1. Mo$_3$Nb$_2$Si$_{10}$ [Fmmm]: HSE06 density of states within about 0.4 eV of the Fermi level 0.195 states/eV per atom
2. Nb$_3$HfCa$_4$N$_8$ [R-3m], neutral hydrogen interstitial defect ($\mathrm{H_{i}}$), 32-atom simulation cell: HISS density of states within about 0.4 eV of the Fermi level 0.198 states/eV per atom
3. Pt$_8$Hf [I4/mmm], neutral platinum monovacancy ($\mathrm{V_{Pt}}$) (next to 1 Hf and 11 Pt), 27-atom simulation cell: r²SCAN density of states within about 0.4 eV of the Fermi level 0.793 states/eV per atom
4. Ni3In [P63/mmc], Pt substituting for In, 1 in 6: PBEsol density of states within about 0.4 eV of the Fermi level 1.283 states/eV per atom, spin polarisation near the Fermi level -17.72 %, largest spin moment on one atom 0.202 μB
5. ZrS [P4/nmm], lead-for-zirconium substitution ($\mathrm{Pb_{Zr}}$), site fraction 1/16: r²SCAN density of states within about 0.4 eV of the Fermi level 0.537 states/eV per atom
6. Ti$_2$B$_3$ [C2/c], aluminum-for-boron substitution ($\mathrm{Al_{B}}$) (site 3 of 3), site fraction 1/30: r²SCAN density of states within about 0.4 eV of the Fermi level 0.304 states/eV per atom
7. Al$_5$RuTi [P4/mmm], hafnium-for-titanium substitution ($\mathrm{Hf_{Ti}}$), site fraction 1/4: PBEsol density of states within about 0.4 eV of the Fermi level 0.417 states/eV per atom
8. AlGa$_2$Ca$_5$ [Fmmm], zinc-for-gallium substitution ($\mathrm{Zn_{Ga}}$), site fraction 1/8: r2SCAN+SOC density of states within about 0.4 eV of the Fermi level 0.755 states/eV per atom
9. Cu$_5$Rh$_3$ [R-3m], neutral rhodium-on-copper antisite defect ($\mathrm{Rh_{Cu}}$) (site 3 of 3), 32-atom simulation cell: PBEsol density of states within about 0.4 eV of the Fermi level 1.013 states/eV per atom
10. Sc8SnGe3N2 [Amm2]: r²SCAN density of states within about 0.4 eV of the Fermi level 0.651 states/eV per atom, energy of mixing from Sc4Sn2N and Sc4Ge2N in the I4/mmm structure 12.48 meV/atom
11. Mn$_4$C [Pm-3m]: r²SCAN density of states within about 0.4 eV of the Fermi level 0.756 states/eV per atom, spin polarisation near the Fermi level -28.68 %, largest spin moment on one atom 3.930 μB
12. B11 TiAu [P4/nmm]: LAK density of states within about 0.4 eV of the Fermi level 0.494 states/eV per atom